Calculated properties

With r2SCAN+rVV10, we obtain for Fm$\bar{3}$m Au(100) grown on P4$_{2}$/ncm AuBr(001) a minimum interfacial distance of 3.12 Å and an interface dipole of 0.598 eV.

Calculations on Ag(111) on Ga2O3(100) (β-gallia structure) with r2SCAN+rVV10 (remark: this method failed a lab check: a work of adhesion's change between two substrates) yield a W$_{sep}$ of 0.690 J m⁻², a W$_{adh}$ (upper limit 2 × metal surface energy) of 0.690 J m⁻² and a θ$_{c}$ of 116 deg.

Calculations on R$\bar{3}$m RbNdS$_{2}$(10$\bar{1}$1) covered by P6$_{3}$mc GaN(10$\bar{1}$0) with r2SCAN+rVV10 with HSE06 band edges (remark: 4f levels left out) yield a valence band offset ΔE$_{v}$ (positive if lower in RbNdS$_{2}$) of 0.0690 eV and a conduction band offset ΔE$_{c}$ (positive if lower in RbNdS$_{2}$) of 0.193 eV.

With DFT (r2SCAN), we obtain for BeZnGe$_{2}$As$_{4}$ (space group I$\bar{4}$, tetragonal) a net spin moment of 0.00 μ_B/atom.

With r2SCAN+rVV10, we obtain for R$\bar{3}$m Ge$_{4}$As$_{2}$Te$_{7}$(0001) grown on Pm$\bar{3}$m BaSnO$_{3}$(100) a W$_{sep}$ of 0.480 J m⁻², a minimum interfacial distance of 3.10 Å and an interface dipole of -0.796 eV.

Calculations on I4/m Hf$_{5}$Te$_{4}$(110) grown on R$\bar{3}$ MgPdF$_{6}$(11$\bar{2}$0) with r2SCAN+rVV10 yield a minimum interfacial distance of 1.88 Å and an interface dipole of -4.29 eV.

Calculations on the interface of In$_{0.1875}$Al$_{0.0625}$Ga$_{0.75}$As with In$_{0.1875}$Ga$_{0.8125}$As$_{0.75}$Sb$_{0.25}$, coherently strained to (001)-oriented GaAs with HSE06 with spin–orbit coupling yield a conduction band offset ΔE$_{c}$ (positive if lower in In$_{0.1875}$Al$_{0.0625}$Ga$_{0.75}$As) of 0.0205 eV, a valence band offset ΔE$_{v}$ (positive if lower in In$_{0.1875}$Ga$_{0.8125}$As$_{0.75}$Sb$_{0.25}$) of -0.417 eV, a computed band gap E$_{g}$ of In$_{0.1875}$Al$_{0.0625}$Ga$_{0.75}$As of 1.12 eV and a computed band gap E$_{g}$ of In$_{0.1875}$Ga$_{0.8125}$As$_{0.75}$Sb$_{0.25}$ of 0.726 eV.

Calculations on a-AlYO$_{3}$ deposited on 4H-SiC with DFT (r2SCAN) (remark: a learned potential made the glass) yield an insulator mass density ρ of 4.06 g/cm3 and a relative permittivity of the insulating film at optical frequencies of 3.22.

With DFT (r2SCAN), we obtain for amorphous SiO2/HfO2 with an oxide layer of Nd (remark: a learned potential made the glass) a ΔV$_{th}$ of -0.508 V, a thickness increment Δt of 2.70 Å and an energy relative to the crystalline oxide, normalised per cation of -0.358 eV.

With r2SCAN+rVV10, we obtain for NdAu2Al2 (space group #129) a work of adhesion to Al(111) (r2SCAN+rVV10) of 2.07 J m⁻², an Al(111) interface energy σ$_{int}$ from r2SCAN+rVV10 of 0.51 J m⁻² and a wetting ratio with the aluminum (111) surface calculated using r2SCAN with the rVV10 van der Waals correction of 0.946.

Calculations on Sc$_{3}$Al on top of a-ZrO$_{2}$ with DFT (r2SCAN) (remark: a learned potential made the glass) yield a Φ$_{m}$,vac (separated metal slab) of 3.18 eV and a rigid work of separation of 4.47 J m⁻².

With r2SCAN+rVV10, we obtain for P42/mnm SnO2(100) on Pm-3m Ca3SnO(100) a W$_{sep}$ of 1.29 J m⁻², a minimum interfacial distance of 2.24 Å and an interface dipole of 3.57 eV.

With r2SCAN+rVV10, we obtain for Pnma Cr$_{3}$C(001) grown on I4/mcm Nb$_{5}$Si$_{3}$(100) a W$_{sep}$ of 4.87 J m⁻², a minimum interfacial distance of 2.40 Å and a V$_{CPD}$ of 0.465 eV.

Calculations on Cmcm ZrSi$_{2}$(021) grown on I4/mcm Zr$_{2}$Si(211) with r2SCAN+rVV10 yield a W$_{sep}$ of 3.11 J m⁻², a minimum interfacial distance of 2.49 Å and a V$_{CPD}$ of 0.794 eV.

Calculations on I4$_{1}$/a CaZnF$_{4}$(112) covered by R$\bar{3}$m TlSbTe$_{2}$(0001) with r2SCAN+rVV10 with HSE06 band edges yield a valence band offset ΔE$_{v}$ (positive if lower in CaZnF$_{4}$) of 5.79 eV and a conduction band offset ΔE$_{c}$ (positive if lower in CaZnF$_{4}$) of -1.92 eV.

With r2SCAN+rVV10, we obtain for P6$_{3}$/mmc InGaO$_{3}$(11$\bar{2}$0) grown on I$\bar{4}$2d AgGaS$_{2}$(101) a W$_{sep}$ of 1.06 J m⁻², a minimum interfacial distance of 1.79 Å and an interface dipole of -1.36 eV.